Computed values

At the r2SCAN+rVV10 level, Cs2PbHgBr6 in Fm-3m shows a m_h* along the heaviest direction of 0.45 mₑ, an energy separation between the highest and second-highest valence bands at the VBM k-point of 1.07 eV, a minimum energy separation to the next conduction band for states near the CBM of 3.59 eV and a minimum energy spacing between the highest and second-highest valence bands near the band edge of 0.97 eV.

At the a learned potential, Reuss's bound at 300 K, on a structure that the potential relaxed and DFT didn't level, Cu₈P in I4/mmm shows a Reuss-averaged bulk modulus B_R at 300 K (ML potential) of 135.1 GPa.

At the r2SCAN+rVV10 level, TlYSe2 in R-3m shows a calculated E_g of 1.46 eV.

According to r2SCAN+rVV10, from the optical spectrum, NaCaCu₂O₄ in Amm2 has a ħω_p (Drude) of 3.12 eV.

According to DFT (r2SCAN), Na4Ti3OsO12 in Pc (no spin) has a mean atomic volume of 10.9 Å^3/atom.

At the DFT (r2SCAN) level, ordered Na₀.₅Li₀.₅Bi in P4/mmm shows a volumetric mass density of 7.12 g/cc, a ΔE vs. competing phases of 12 meV atom⁻¹ and a density of states at the Fermi level of 0.33 per eV per atom.

According to hybrid DFT (HSE06), NaAuI₂ in R3̄m has a calculated minimum direct band gap of 4.07 eV, a volumetric mass density of 4.48 g/cc and a ΔE vs. competing phases of 29 meV atom⁻¹.

According to DFT (PBEsol), ordered Hf₀.₅Zr₀.₅O₂ in I4̄m2 has a magnetization M of 0.00 μB/atom.

At the DFT (r2SCAN) level, PbCdF₆ in R3̄ shows a pressure derivative of the average refractive index (dn/dP) of 24.87 10⁻³ per GPa, a largest stress-optical coefficient of 19.3 per TPa and a maximum M_2 (longitudinal acoustic mode) of 19.09 10⁻¹⁵ s³/kg.

At the r2SCAN+rVV10 level, sinoite (Si₂ON₂) shows a highest zone-centre vibrational wavenumber excluding the longitudinal-optical (LO) shift of 1081 cm^-1, a dominant Raman peak position (120–400 cm⁻¹ window) of 191 cm^-1, an absolute Raman efficiency of the dominant line in the 120–400 cm⁻¹ window of 75.3 10⁻⁹ per cm and steradian, a combined scattering efficiency of all Raman peaks from 120 to 400 cm⁻¹ (longitudinal optical phonons omitted) of 86.3 10⁻⁹ per cm and steradian and an integrated intensity of the strongest Raman peak between 120 and 400 cm⁻¹ relative to the whole spectrum of 77 %.

According to r2SCAN+rVV10, vacancy-ordered double perovskite Tl2ZrCl6 in Fm-3m has a m_h* along the heaviest direction of 1.60 mₑ, an energy separation between the highest and second-highest valence bands at the VBM k-point of 0.00 eV, a minimum energy separation to the next conduction band for states near the CBM of 0.00 eV, a minimum energy spacing between the highest and second-highest valence bands near the band edge of 0.00 eV, an average effective mass of the heavier carrier of 2.18 mₑ and a heavier-to-lighter carrier mean effective mass ratio of 1.36.

At the an independent-particle absorption spectrum (r2SCAN+rVV10, shifted to HSE06's gap) level, Cu2MoSe4 in I-42m shows a photovoltaic efficiency limit for an absorber thickness of 100 nm of 16.5 %, a Δn at 589 nm of 0.149, a refractive index at 589 nm of 4.21 and a calculated optical absorption edge minus bandgap of 0.29 eV.

According to hybrid DFT (HSE06), zinc-blende ZnSe in F-43m has a calculated E_g of 2.33 eV. As measured, it has a band gap of 2.58 eV (298 K, direct).

According to r2SCAN with independent particles and HSE06's gap, at long wavelengths, Ca₃MgTiN₄ in P1̄ has a static birefringence Δn (IPA) of 0.068 and an independent-particle refractive index in the long-wavelength limit of 2.35.

At the r2SCAN+rVV10 level, BaAc₂Te₂Se in Immm shows an E_f of -1.98 eV per atom.

At the DFT (r2SCAN) level, MoAs₂ in C2/m shows a volumetric mass density of 8.02 g/cc, a ΔE vs. competing phases of -18 meV atom⁻¹, a cohesive energy per atom of 4.06 eV per atom and a density of states at the Fermi level of 0.32 per eV per atom.